Simulation summary

Calculations on ScCrMnC2 (C2/m, No. 12) with r2SCAN yield a ρλ product along the least favorable axis of 94.0 ×10⁻¹⁶ Ω m².
With r2SCAN, we obtain for Sc8RhAu2 (C2/m, No. 12) a ρλ product along the least favorable axis of 61.4 ×10⁻¹⁶ Ω m² and a spin polarization of the current of 66 %.
Calculations on Sc4GePTe2 (P2/m, No. 10) with r2SCAN yield a ρλ product along the least favorable axis of 38.4 ×10⁻¹⁶ Ω m².
With r2SCAN, we obtain for LaMnC2 (Cc, No. 9) a ρλ product along the least favorable axis of 64.9 ×10⁻¹⁶ Ω m² and a spin polarization of the current of -18 %.
With r2SCAN, we obtain for Ti4AlC2P (P-6m2, No. 187) a ρλ product along the least favorable axis of 25.3 ×10⁻¹⁶ Ω m².
With r2SCAN, we obtain for Ca3Ga2GeSi (Imm2, No. 44) a ρλ product along the least favorable axis of 187 ×10⁻¹⁶ Ω m².
Calculations on AuSi (C2/m, No. 12) with r2SCAN yield a ρλ product along the least favorable axis of 49.7 ×10⁻¹⁶ Ω m².
With r2SCAN, we obtain for Ir2In3 (P-3m1, No. 164) a ρλ product along the least favorable axis of 17.5 ×10⁻¹⁶ Ω m².
With r2SCAN, we obtain for Sr4Pd5As5 (Cmcm) a ρλ product along the least favorable axis of 49.5 ×10⁻¹⁶ Ω m².
With r²SCAN+rVV10, we obtain for Y3InP (Pnma, No. 62) a ρλ product along the least favorable axis of 182 ×10⁻¹⁶ Ω m² and a spin polarization of the current of 15 %.
Calculations on Th2MgRuTl (P21/m, No. 11) with r2SCAN yield a ρλ product along the least favorable axis of 46.5 ×10⁻¹⁶ Ω m².
With r2SCAN, we obtain for MoCr2Ir5 (Fmm2, No. 42) a ρλ product along the least favorable axis of 20.1 ×10⁻¹⁶ Ω m².
With r²SCAN+U+rVV10, we obtain for Na2AgMnBr6 (P1, No. 1) a ρλ product along the least favorable axis of 146 ×10⁻¹⁶ Ω m² and a spin polarization of the current of 100 %.
Calculations on Nb7Ru (I4/mmm, No. 139) with r2SCAN yield a ρλ product along the least favorable axis of 11.0 ×10⁻¹⁶ Ω m².
With r2SCAN, we obtain for La3InSn3 (C2/m, No. 12) a ρλ product along the least favorable axis of 50.3 ×10⁻¹⁶ Ω m².
Calculations on UGa2 (P6/mmm, No. 191) with r2SCAN yield a ρλ product along the least favorable axis of 36.0 ×10⁻¹⁶ Ω m².